DFT results

cubic barium disilicide(001), 8.3 Å film
functional: HSE06
remark: doubtful: it includes the strain energy of another functional's geometry
surface energy: 0.80 J/m²

Zr₂Pt₂Se₇Te (P3m1, no. 156)
functional: r²SCAN+D3(BJ)
density of states within about 0.4 eV of the Fermi level: 0.187 states/eV per atom

SrAu₆Si (R3̄m, no. 166)
functional: vdW-DF
remark: doubtful: it includes the strain energy of another functional's geometry
formation energy: -0.22 eV per atom

Cr₃HfTi₂N₆ (P3m1, no. 156), Ni_Cr (site 1 of 3), 1 in 12
functional: PBEsol
remark: doubtful: two programs disagree under PBEsol
spin polarisation near the Fermi level: 2.17 %
net spin moment of the cell: 24.1 μB

CaZn₂GaAl(100) (I4̄m2, no. 119), 10.1 Å film
functional: r2SCAN
mean distance to the nearest neighbour: 2.640 Å
distance between the film's outermost nuclei: 8.428 Å
shortest distance between two atoms: 2.444 Å

IrIn2 (Fm-3m), (110) surface, 4.5 Å film
functional: r2SCAN
work function: 4.28 eV

CdHgZnS₃(100) (P2₁, no. 4), 18.1 Å film
functional: r²SCAN+D3(BJ)
surface energy: 0.48 J/m²

tetragonal Nb₄N₃, Mg_Nb (5-fold site), 12.5% Mg
functional: PBEsol
density of states within about 0.4 eV of the Fermi level: 0.390 states/eV per atom